Simulation summary

formula; space group; system; theory; remark; result
zirconium nitride ZrN; Fm-3m, #225; P(i) diffusion, at rest P takes a site of N and pushes that atom out; PBEsol on rescaled r²SCAN geometries; "not checked against measurements; the small cell strains the saddle, raising its energy"; "migration energy for three-dimensional diffusion excluding zero-point energy 2.79 eV; Em for 3D diffusion (incl. r2SCAN ZPE) 2.77 eV"
Re; P6_3/mmc, #194; O(i) diffusion; r²SCAN+rVV10 on rescaled r²SCAN geometries; "the same calculation in r2SCAN missed its lab check on diffusivities; reaching this path from the most stable site may cost more"; "migration energy for three-dimensional diffusion excluding zero-point energy 1.54 eV; Em for 3D diffusion (incl. r2SCAN ZPE) 1.49 eV"
TiAl; P4/mmm; He migration by the interstitial mechanism; RPBE on rescaled r²SCAN geometries; "not checked against measurements; run without spin, though r2SCAN would give the crystal moments"; "migration energy for three-dimensional diffusion excluding zero-point energy 0.30 eV; Em for 3D diffusion (incl. r2SCAN ZPE) 0.28 eV"
Al3Sc intermetallic; Pm-3m, #221; Br(i) diffusion, at rest Br takes a site of Al and pushes that atom out; RPBE on rescaled r²SCAN geometries; "not checked against measurements; the small cell strains the saddle, raising its energy"; "migration energy for three-dimensional diffusion excluding zero-point energy 1.37 eV; Em for 3D diffusion (incl. r2SCAN ZPE) 1.38 eV"
titanium aluminum carbide Ti2AlC; P6_3/mmc, #194; Cl(i) diffusion; r²SCAN+rVV10 on rescaled r²SCAN geometries; "not checked against measurements; a lower path may have been missed"; "migration energy for three-dimensional diffusion excluding zero-point energy 5.09 eV; Em for 3D diffusion (incl. r2SCAN ZPE) 5.09 eV"
nickel silicide NiSi2; Fm-3m, #225; F(i) diffusion; r2SCAN; not checked against measurements; "migration energy for three-dimensional diffusion excluding zero-point energy 0.95 eV; migration energy for three-dimensional diffusion including zero-point energy 0.95 eV"
CoSi; P213; H migration by the interstitial mechanism; r2SCAN; "not checked against measurements; one hop wasn't confirmed by a DFT saddle, so a barrier may be higher"; "migration energy for three-dimensional diffusion excluding zero-point energy 0.95 eV; migration energy for three-dimensional diffusion including zero-point energy 0.95 eV"
TiC; Fm-3m; Ar migration by the interstitial mechanism, at rest Ar takes a site of C and pushes that atom out; RPBE on rescaled r²SCAN geometries; "not checked against measurements; the lowest interstitial has a host atom off its site, which may take a high barrier to reach; the small cell strains the saddle, raising its energy; a lower path may have been missed"; "migration energy for three-dimensional diffusion excluding zero-point energy 4.73 eV; Em for 3D diffusion (incl. r2SCAN ZPE) 4.73 eV"